Computed values

crystal & space group & method & elastic modulus C44 [GPa] & highest zone-center phonon frequency of the computed cell [1/cm] \\
\hline
La2InScO6 (lanthanum indium scandium oxide) & R3, #146 & SevenNet-0 (machine-learned potential) & 52.41 & 604.8 \\